Simulation summary

PBEsol+D3 gives In₅GaSe₅S [P3m1, no. 156] (+1.5% axial strain in the [11̄00] direction) a volume of 26.8 Å^3/atom.